Computed values

- ScPtZn (space group Cmcm, No. 63), neutral Zn vacancy (V_Zn), 36-atom supercell: HISS density of states within about 0.4 eV of the Fermi level 0.384 states/eV per atom
- Ti5Ga2N3 (space group R-3m): GGA-PBEsol density of states within about 0.4 eV of the Fermi level 0.459 states/eV per atom, shear modulus (Hill average) 124.6 GPa, Young's modulus (Hill average) 305.4 GPa, elastic constant C11 345.6 GPa, elastic constant C12 86.96 GPa, elastic constant C13 120.2 GPa
- Sr2FeNbO6 (space group Fm-3m, No. 225): GGA-PBEsol density of states within about 0.4 eV of the Fermi level 0.304 states/eV per atom, spin polarisation near the Fermi level -92.34 %, largest spin moment on one atom 0.872 μB
- Ru3CuAl6 (space group Amm2): r²SCAN density of states within about 0.4 eV of the Fermi level 0.324 states/eV per atom
- BaMg6Al2 (space group P4/mmm), Au substituting for Mg (14-fold site), 8.33% Au: r²SCAN density of states within about 0.4 eV of the Fermi level 0.420 states/eV per atom
- Cr2Hf2C3 (space group R3m), Sc substituting for Hf (3-fold site), 12.5% Sc: SOGGA density of states within about 0.4 eV of the Fermi level 0.535 states/eV per atom, net spin moment of the cell 0.002 μB, largest spin moment on one atom 0.006 μB
- Ni4Ag3In3 (space group P-3m1, No. 164), Ga on the In site (Ga_In) (11-fold site), substituted fraction x = 1/9: r2SCAN+SOC density of states within about 0.4 eV of the Fermi level 0.549 states/eV per atom
- Sr2PdZn (space group R3m, No. 160): r2SCAN+D3(BJ)-ATM density of states within about 0.4 eV of the Fermi level 0.613 states/eV per atom
- V2NiSi2 (space group C2/m, No. 12), Cu on the Ni site (Cu_Ni), substituted fraction x = 1/6: DFT-LDA density of states within about 0.4 eV of the Fermi level 0.686 states/eV per atom
- BaSrCa2Pt (space group P4/mmm, No. 123): rev-vdW-DF2 density of states within about 0.4 eV of the Fermi level 0.814 states/eV per atom
- Ti3AlC (space group R-3m, No. 166), Br on the C site (Br_C), substituted fraction x = 1/7: r2SCAN+SOC density of states within about 0.4 eV of the Fermi level 0.795 states/eV per atom
- Pd2CuIn (space group P4/mmm, No. 123), neutral Cu-on-Pd antisite (Cu_Pd), 32-atom supercell: AM05 density of states within about 0.4 eV of the Fermi level 0.271 states/eV per atom
- AgSnSb (space group Pbca, No. 61): GGA-PBEsol (remark: doubtful: the k-mesh, or the interpolation on it, may be too coarse) density of states within about 0.4 eV of the Fermi level 0.401 states/eV per atom
- Nb10Si6C (space group P-31m, No. 162), neutral Si vacancy (V_Si), 34-atom supercell: HSE density of states within about 0.4 eV of the Fermi level 0.374 states/eV per atom
- Mg3RhAg2 (space group P-3m1, No. 164), neutral Mg-on-Rh antisite (Mg_Rh), 48-atom supercell: GGA-PBEsol density of states within about 0.4 eV of the Fermi level 0.334 states/eV per atom
- La3AgAl3Ge2 (space group P31m, No. 157), neutral Al vacancy (V_Al), 27-atom supercell: GGA-PBEsol density of states within about 0.4 eV of the Fermi level 0.493 states/eV per atom
- TaNb3Ru12 (space group Im-3m, No. 229): optB88-vdW density of states within about 0.4 eV of the Fermi level 1.106 states/eV per atom
- Pd2AuSn (space group P4/mmm, No. 123), neutral Sn vacancy (V_Sn), 32-atom supercell: r²SCAN density of states within about 0.4 eV of the Fermi level 0.381 states/eV per atom
- Ba2TiNbO6 (space group Fm-3m, No. 225), neutral native Ba interstitial (Ba_i), 30-atom supercell: WC density of states within about 0.4 eV of the Fermi level 0.239 states/eV per atom
- TaPt14Cu (space group P4/mmm, No. 123): HSE12 density of states within about 0.4 eV of the Fermi level 0.633 states/eV per atom
- VGe2 (space group P6222, No. 180): HSE density of states within about 0.4 eV of the Fermi level 0.360 states/eV per atom, shear modulus (Hill average) 122.5 GPa, Young's modulus (Hill average) 292.6 GPa, elastic constant C11 302.1 GPa, elastic constant C12 71.35 GPa, elastic constant C13 75.61 GPa
- WMo9Ge6 (space group C2, No. 5), Pb on the Mo site (Pb_Mo) (6-fold site), substituted fraction x = 1/18: vdW-DF-cx density of states within about 0.4 eV of the Fermi level 0.768 states/eV per atom
- GdFeSi (space group P4/nmm, No. 129): GGA-PBEsol density of states within about 0.4 eV of the Fermi level 0.917 states/eV per atom, spin polarisation near the Fermi level -5.25 %, largest spin moment on one atom 6.863 μB
- Ba2Pt4Ga3Sb (space group C222), Pd substituting for Pt (site 1 of 3), 1 in 12: r2SCAN+SOC density of states within about 0.4 eV of the Fermi level 0.404 states/eV per atom
- TaMoS3Se (space group P-3m1, No. 164): DFT-LDA density of states within about 0.4 eV of the Fermi level 0.338 states/eV per atom
- Hf5Pt3 (space group I4/mcm), neutral Hf vacancy (15-fold site), 32-atom cell: mBEEF density of states within about 0.4 eV of the Fermi level 0.946 states/eV per atom
- Pd2Sn (space group Pnma), Al substituting for Sn, 1 in 8: HSE density of states within about 0.4 eV of the Fermi level 0.254 states/eV per atom
- Pd2AgZn (space group P4/mmm, No. 123): MS-B86bl density of states within about 0.4 eV of the Fermi level 0.257 states/eV per atom
- Fe3Sn2Ge (space group P6/mmm, No. 191): SCAN+rVV10 (remark: not the ground state) density of states within about 0.4 eV of the Fermi level 0.541 states/eV per atom, spin polarisation near the Fermi level -7.89 %, largest spin moment on one atom 2.510 μB
- ZrIrGa2 (space group Cmcm, No. 63): DFT-LDA density of states within about 0.4 eV of the Fermi level 0.480 states/eV per atom
- Ti2VO6 (space group Pnnm, No. 58): GGA-PBEsol density of states within about 0.4 eV of the Fermi level 0.383 states/eV per atom, spin polarisation near the Fermi level 81.51 %, largest spin moment on one atom 0.703 μB
- BaIrGa2 (space group P63/mmc): r2SCAN+rVV10 density of states within about 0.4 eV of the Fermi level 0.642 states/eV per atom